[r²SCAN] C substituting for Si at the coincidence interface of tetragonal WSi2(110) with Ti-terminated TiN(111), substituting at the Si site of greatest compression, areal density one solute per 0.71 nm², 4:9 cell matching, rotation angle 0.2°, TiN in-plane strains of 1.2% and 0.4% (remark: not checked against measurements; an idealized interface, with no sites tried inside the TiN): E_seg vs. substitutional solute in bulk WSi2 (E_seg < 0: segregation favored) = -1.58 eV
[r²SCAN] B substituting for Si at the (112)[1-10] symmetric tilt grain boundary in C11b WSi2, substituting for Si on the boundary plane, one solute atom per 0.82 nm² (remark: not checked against measurements; the solute relaxes over 1 Å off that site): E_seg vs. substitutional solute in bulk WSi2 (E_seg < 0: segregation favored) = -1.51 eV